Crystal	Method	Remark	Result
a-Ta0.53La0.21Si0.18Ti0.08O2.16	r2SCAN+rVV10	a learned potential made the glass	harmonic phonon specific heat at 500 K 0.404 J/g·K; harmonic phonon specific heat at 600 K 0.420 J/g·K
amorphous Ta60Ba20La10Si10 oxide	r2SCAN+rVV10	a learned potential made the glass	harmonic phonon specific heat at 500 K 0.361 J/g·K; harmonic phonon specific heat at 600 K 0.374 J/g·K
a-Hf0.54Zr0.46O2	r2SCAN+rVV10	a learned potential made the glass	harmonic phonon specific heat at 500 K 0.393 J/g·K; harmonic phonon specific heat at 600 K 0.405 J/g·K
a-(SiO2)0.645(Na2O)0.355	r2SCAN+rVV10	a learned potential made the glass; the cells have voids	harmonic phonon specific heat at 100 K 0.380 J/g·K; harmonic phonon specific heat at 150 K 0.550 J/g·K; harmonic phonon specific heat at 200 K 0.675 J/g·K; harmonic phonon specific heat at 250 K 0.773 J/g·K; harmonic phonon specific heat at 300 K 0.850 J/g·K; harmonic phonon specific heat at 400 K 0.962 J/g·K
amorphous Si85Sr15 oxynitride with 52% N	r2SCAN+rVV10	a learned potential made the glass	harmonic phonon specific heat at 100 K 0.205 J/g·K; harmonic phonon specific heat at 150 K 0.333 J/g·K; harmonic phonon specific heat at 200 K 0.445 J/g·K; harmonic phonon specific heat at 250 K 0.542 J/g·K; harmonic phonon specific heat at 300 K 0.623 J/g·K; harmonic phonon specific heat at 400 K 0.745 J/g·K
a-C0.83Si0.17 (density 2.318 g/cm³)	r2SCAN+rVV10	a learned potential made the glass	harmonic phonon specific heat at 500 K 1.16 J/g·K; harmonic phonon specific heat at 600 K 1.27 J/g·K
a-SiBOxNy (Si:B = 90:10, O:N = 75:25)	r2SCAN+rVV10	a learned potential made the glass	harmonic phonon specific heat at 500 K 0.985 J/g·K; harmonic phonon specific heat at 600 K 1.06 J/g·K
B26Fe67P7 amorphous alloy	DFT (r2SCAN)	a learned potential made the glass	harmonic phonon specific heat at 100 K 0.230 J/g·K; harmonic phonon specific heat at 150 K 0.339 J/g·K; harmonic phonon specific heat at 200 K 0.409 J/g·K; harmonic phonon specific heat at 250 K 0.456 J/g·K; harmonic phonon specific heat at 300 K 0.487 J/g·K; harmonic phonon specific heat at 400 K 0.525 J/g·K